Formula; Space group; Method; Result
SrLu2O4; Pnma; DFT-HSE06; calculated smallest direct band-gap energy Eg,dir 5.31 eV
hafnium(IV) silicate (HfSiO4); I41/amd, no. 141; DFT-PBEsol; magnetic moment per atom 0.00 μB/atom